{"compound": "sapphire (alumina)", "system": "interstitial H next to Zn at the Al position, charge -1, spin 1/2, about C3 symmetry, nucleus: O with 3 Al at 1.81 to 1.91 Å and 1 Zn at 1.99 Å, 2.11 Å from the atom with the most spin, mean of 3 alike", "method": "HSE", "remark": "this charge is never the stable one", "isotropic ¹⁷O hyperfine constant A_iso [MHz]": -41.5, "¹⁷O dipolar hyperfine coupling T (A∥ = a_iso + 2T) [MHz]": -10.4, "¹⁷O quadrupolar coupling constant C_Q [MHz]": 2.04, "η_Q": 0.64, "net unpaired spin inside the atomic Voronoi polyhedron [electrons]": 0.056, "atomic s spin population ρ_s (PAW sphere) [electrons]": 0.005}